Computed values

* dissociation of MoClI into MoCl and I in the gas phase: CCSD(T)//ωB97X-D3(BJ) (remark: not checked against measurements) bond dissociation energy D_0 2.63 eV
* reaction Si3H8* → SiH3SiH2* + SiH3* on Si-terminated tetragonal MoSi2(112) precovered with 12.1 O per nm², 1.24 nm² cell: harmonic transition-state theory on rev-vdW-DF2 (remark: this method missed its lab check on clean surfaces' barriers; the layer has a lower arrangement that the search missed; the surface itself rearranges; may include a further rebuilding of the surface; a lower path, on which other bonds change too, may exist; only an estimate, as no saddle converged) log10 of the reactive sticking probability at 300 °C, assuming no blocking by the layer -9.5
* Y–Ba pair (neutral atoms, isolated), lowest electronic state found, positive if the Ba end is positive: scalar-relativistic r2SCAN μ at 0.35 Å separation -1.85 D, μ at 0.4 Å separation -2.88 D, μ at 0.45 Å separation -3.09 D, μ at 0.5 Å separation -1.99 D, μ at 0.6 Å separation -1.73 D, μ at 0.7 Å separation -0.42 D
* H2O2-mediated Si–Si oxidation in water at the Si(OH)2-Si edge unit of a Si(100) cluster model (ten-atom Si cage, dangling bonds saturated with hydrogen), 3 further explicit waters, etchant at 1 mol/L, multistep oxidation: PBE0-D3(BJ)/SMD//B3LYP-D4 (remark: this method missed its lab check) free energy of activation ΔG_act (25 °C, max. rise from reactants or any prior minimum) 69.4 kJ mol⁻¹, log10 of the reaction rate per bond in 1/s from the Eyring equation at 25 °C with 1 M etchant 0.6
* tetragonal (P42/nmc) ZrO2 with Co on 3.12% of the cation sites and compensating vacancies on 1.56% of the O sites, stress-free, one quasi-random Zr31CoO63 cell: LDA (remark: not checked against measurements) ε_∞ (mean) 5.62
* loss of one H atom from adsorbed CCHCHCHCCC to the Mo(110) surface, leaving CCCHCHCCC* and H*: RPBE//rev-vdW-DF2 (remark: not checked against measurements) reaction energy with each species adsorbed separately -0.45 eV
* beta-Si3N4, carbon–vacancy defect pair (CSi–VN), charge 0, spin 1/2, on the N site with 3 Si at a mean 1.73 Å, about Cs symmetry, nucleus: Si with 4 N at 1.73 to 1.74 Å, 5.17 Å from the atom with the most spin, mean of 2 alike: DD-PBE0 on HSE06 geometries Voronoi atomic spin population ρ 0.002 electrons
* a-HfO2 (6.7 OH/nm²), tetrakis(tert-butoxo)hafnium adsorbed on a full inhibitor layer of trimethoxy(propyl)silane (bound by Si(nPr)(OMe)3 + H* → SiC5H13O2* + CH4O; 2.5 per nm²), less one molecule per cell,, 1.19 nm² cell: transition-state theory on optB88-vdW//r2SCAN+rVV10 (remark: not checked against measurements; crowded by its periodic images; one patch of a glass that a learned potential made; with estimated vibrations) Arrhenius E_a for molecular desorption at 250 °C 1.47 eV, log10 of the first-order rate constant for molecular desorption in s⁻¹ at 150 °C 3.3, log10 of the first-order rate constant for molecular desorption in s⁻¹ at 250 °C 6.7, log10 of the first-order rate constant for molecular desorption in s⁻¹ at 350 °C 8.9
* O-vacancy complex with 2 N in place of 2 neighboring O, near the interface between amorphous Al2O3 and the amorphous In3GaZn2O8 beneath it, 0.4 Å into the amorphous In3GaZn2O8 from interface 1: TASK (remark: one site in one model; one charge is only metastable; the glass itself may hold the carrier; includes a wider rearrangement of the stack; a broken-symmetry spin state; the same calculation in HSE06 missed its lab check) E_t − E_v (+3/+2), a-In3GaZn2O8 -0.21 eV
* In2O3 in the amorphous state, O atom (bonded to 4 In; 3.28 Å from the defect) at an O vacancy holding one H (charge +1; as H on metal; the missing O was bonded to 4 In; nearest metals In at 1.8 Å, In at 2.6 Å, In at 2.6 Å, In at 3.6 Å and In at 3.6 Å): HSE06 on r2SCAN geometries (remark: such values missed their lab check; a learned potential made the glass; includes a lasting rearrangement of the glass) C_Q (e²qQ/h) of ¹⁷O -1.87 MHz
* amorphous SiO2 with 4.1 Si-CH3 per nm², O atom (in CH2O2; bonded to H and C) of reacted HCOOH (turned into C2H5O2 (with CH3 from the slab, on Si)), coverage 0.69 per nm²: r2SCAN+rVV10 (remark: one small patch, and a learned potential made the glass; other products may be lower) interatomic distance between bonded O and H atoms 0.97 Å, interatomic distance between bonded O and C atoms 1.41 Å, z coordinate relative to the highest non-hydrogen atom of the slab without adsorbate -1.3 Å
* one Ti atom on suspended single-layer 1H-MoSe2 with two vertically aligned Se vacancies, one per face: rev-vdW-DF2 on r2SCAN+rVV10 geometries (remark: the same calculation in r2SCAN+rVV10 missed its lab check) E_sheet + E_free atom − E_sheet+atom at the most stable site 5.13 eV, energy at the penetration transition state, referenced to the free atom -2.96 eV, energy change from an adatom on the pristine sheet to the most stable site -2.96 eV, energy at the through-sheet saddle point with respect to an adatom on the defect-free sheet -0.79 eV